DFT results

rhombohedral TiW (space group R3, no. 146) by optB88-vdW → density of states N(E) averaged over approximately EF ± 0.4 eV 1.107 states/eV per atom
hexagonal La₃Au₂Ag₃ (space group P-62m, no. 189) by GGA-PBEsol → density of states N(E) averaged over approximately EF ± 0.4 eV 0.740 states/eV per atom